Sn2Au2CuAg (space group No. 71) was studied in DFT-LDA (remark: doubtful: it includes the strain energy of another functional's geometry), where its formation energy equals -0.10 eV/atom.
Cu3PtCo (space group No. 8) was studied in r²SCAN, where its bulk modulus equals 188 GPa.
Within r²SCAN, a neutral Cu vacancy defect (next to 4 Co and 8 Cu) in Cu5Co6Ru (space group No. 6) (vs. pure elements, 48 atoms/cell) is found to have a formation energy of 1.33 eV.
The (001) face of VMn2S4 (space group No. 12) (15.6 Å thin film) was studied in HSE (remark: doubtful: it includes the strain energy of another functional's geometry), where its surface energy equals 1.05 J/m2.
Within r²SCAN, a neutral V-on-Mo antisite (site 2 of 3) in VMo7 (space group R-3m) (32-atom cell, V-rich) is found to have a formation energy of -0.42 eV.
A Cd dopant on a Ge site in GaMnGe (space group No. 129) (1 in every 8 substituted) was studied in SOGGA11 (remark: doubtful: it includes the strain energy of another functional's geometry), where its substitution energy equals 0.99 eV.
A neutral Mg antisite on the Zn site in Zn2CdMgO4 (space group No. 65) (32-atom simulation cell) was studied in HSE, where its computed widest gap near the Fermi level equals 2.849 eV and its computed gap between filled and empty levels equals 2.849 eV.
Within r²SCAN, a Fe dopant on a Mo site in β-MoB2 (1 in every 8 substituted) is found to have a substitution energy of 2.07 eV.
Within r2SCAN+D3(BJ)-ATM, the (110) surface of Ti4CuGa5 (space group P4/m) (13.1 Å film) is found to have a surface energy of 2.37 J/m2.
Within r²SCAN, a neutral Ir vacancy defect in IrNb2Si2 (space group No. 12) (vs. pure elements, 30 atoms/cell) is found to have a formation energy of 1.67 eV.
Within HSE, a neutral Ag antisite on the vanadium site in V3Ag2S6Se (space group No. 157) (36-atom simulation cell) is found to have a density of states within about 0.4 eV of the Fermi level of 0.128 states/eV per atom.
Within PET-OMat-S (machine-learned potential), a neutral As vacancy in Y4GaAsS2 (space group P2/m) (32-atom cell, from the pure elements) is found to have a formation energy of 3.31 eV.